LiBF4 (space group Cc) by r2SCAN+rVV10 → net moment 0.0 μB per atom
RbPb2IO6 (space group R3) by r2SCAN+rVV10 → net moment 0.0 μB per atom